At the MACE-MPA-0 (machine-learned potential) level, Co$_2$FeZn (P4/mmm) shows a minimum optical phonon frequency ω$_{min}$ at the Γ point (imaginary modes negative) of 174.7 1/cm.
According to PBEsol, rutile O$_2$W (P4$_2$/mnm) has a minimum optical phonon frequency ω$_{min}$ at the Γ point (imaginary modes negative) of 138.1 1/cm.
At the PBEsol level, MoW$_2$ (Fmmm) shows a minimum optical phonon frequency ω$_{min}$ at the Γ point (imaginary modes negative) of 121.5 1/cm.
According to MACE-MPA-0 (machine-learned potential), Ga-I has a minimum optical phonon frequency ω$_{min}$ at the Γ point (imaginary modes negative) of 61.50 1/cm.